First-principles data

* zinc-blende gallium arsenide, Ga-site Be paired with an As-site vacancy, net spin 1 μB at charge +1 and 0 μB at charge 0, in a metastable form at charge +1 and 0: r²SCAN + one-dimensional multiphonon theory with HSE06 coupling (remark: one charge is never the lowest (negative U); one vibration describes it poorly; one charge would lose its carrier to a band; other routes probably dominate; such values missed their lab check badly, and real capture can be far faster) direct multiphonon capture cross-section at 300 K (electron capture at charge +1) 1.1e-16 cm²